crystal  symmetry  functional  remark  harmonic mean of the directional hole effective masses [m0]
PbSi7C8  #216  LDA  -  0.728
LiTlBr2  #63  GGA-PBEsol  -  0.673
Ti2Ru3Sb2  #160  r²SCAN  -  0.633
RbKAuBi  #40  r²SCAN+D3(BJ)-ATM  -  1.200
ScBN2  #160  GGA-PBEsol  doubtful  1.996
Ga2Al4Sb3As3  #25  TASK  -  0.219
Lu3AgO6  #2  WC  doubtful  1.319
ScYN2  #59  r²SCAN+rVV10  -  0.366
SrCaF2Br2  #2  GGA-PBEsol  doubtful  1.305
NaHgPS4  #82  LDA  -  1.286
MgTl2SiSe4  I-42m  r²SCAN  -  0.621
Zr2SnSSe5  #156  r²SCAN+D3(BJ)  -  0.315